Computed values

With DFT (PBEsol), we obtain for a 4-atom Ta cluster on bare tetragonal W2N(001), of the β-Mo2N type (unreacted with the surface) (remark: the same calculation in r2SCAN+rVV10 missed its lab check; rests on an intact structure that is metastable against reacting with the surface; the surface is metastable, as it has a lower form) an energy of the heaped or upright form less the flat-lying form of 2.83 eV.

Calculations on an R-type MoS₂ homobilayer switching from AbA BcB to AbA CaC stacking by interlayer sliding (biaxial strain ε = +4%, site order: bottom to top, uppercase = anion) with rev-vdW-DF2 (remark: not checked against measurements; sensitive to the choice of valence shells) yield an energy of a shear domain wall (Frenkel-Kontorova model) of 0.888 eV/nm, an energy of a tensile domain wall (Frenkel-Kontorova model) of 1.444 eV/nm and a width of a tensile domain wall (Frenkel-Kontorova model) of 5.37 nm.